With LDA, we obtain for a two-dimensional crystal of TiTe2 (titanium ditelluride) (R3m) (1-layer slab) an ionization energy of 5.48 eV.

Calculations on N substituting for O (site 6 of 8) in SiO2 (P1) (1 in 16) with SevenNet-l3i5 (machine-learned potential) yield a substitution energy E_sub of 5.37 eV.